When an In atom (bonded to 5 O; 2.84 Å from the defect) at interstitial H (charge +1; as a hydroxyl; nearest metals Ga at 2.4 Å, Ga at 2.6 Å, In at 2.7 Å, In at 2.8 Å and Ga at 2.9 Å) in amorphous InGaZnO$_{4}$ generated with a cooling rate of 270 K/ps is calculated with r2SCAN (remark: such values missed their lab check, which had only other elements; a learned potential made the glass), the C_Q(¹¹⁵In) is 265 MHz and the η (EFG) is 0.62.

When an In atom (bonded to 4 O; 3.20 Å from the defect) at interstitial H (charge +1; as a hydroxyl; nearest metals Zn at 2.5 Å, In at 2.7 Å, In at 2.8 Å, In at 3.2 Å and In at 3.2 Å) in amorphous 2:1:1 indium-gallium-zinc oxide is calculated with r2SCAN (remark: such values missed their lab check, which had only other elements; a learned potential made the glass; the sign means little, as η is near 1), the C_Q(¹¹⁵In) is 228 MHz and the η (EFG) is 0.91.

We ran r2SCAN on an In atom (bonded to 5 O; 2.59 Å from the defect) at interstitial H (charge -1; as a hydroxyl; nearest metals Ga at 2.4 Å, In at 2.6 Å, In at 2.7 Å, In at 2.8 Å and In at 3.2 Å) in amorphous 4:1:1 indium-gallium-zinc oxide (remark: such values missed their lab check, which had only other elements; a learned potential made the glass; metals trap two of the electrons, and in HSE06 such forms are almost never as stable as charge +1; includes a lasting rearrangement of the glass) and found that its C_Q(¹¹⁵In) is 284 MHz and its η (EFG) is 0.62.